DFT results

dimerized (100) surface of Si₀.₅Ge₀.₅ with (2×1) periodicity and one hydrogen atom adsorbed on each dimer atom, surface Si atom (bonded to Si and 2 Ge, and to O of the adsorbate; level with the adsorbate-free surface's top heavy atom) beside reacted EtCOOH (turned into C3H7O2 (with H from the slab, on Si)), adsorbed at an areal density of 0.82/nm² by r2SCAN+rVV10 (remark: one random arrangement of the alloy; other products may be lower) => bond length Si-Si 2.37 Å, shortest bond length Si-Ge 2.39 Å, longest bond length Si-Ge 2.44 Å, bond length Si-O (to the adsorbate) 1.66 Å
bare Si(111), with adatoms and rest atoms (2×2), surface Si atom (bonded to 3 Si; 0.7 Å below the surface's top heavy atom; one of 3 alike) by r2SCAN+rVV10 (remark: the real surface's full reconstruction is left out) => bond length Si-Si 2.35 Å